Formula; Symmetry; Functional; Frequency ω of the strongest infrared-active mode [cm⁻¹]; Integrated IR intensity (strongest peak) [km/mol]; Summed IR intensity ΣI_IR [km/mol]; Highest longitudinal-optic (LO) polar mode frequency [cm⁻¹]
NaKGeO3; Pna2_1; r2SCAN meta-GGA; 721; 373; 2361; 868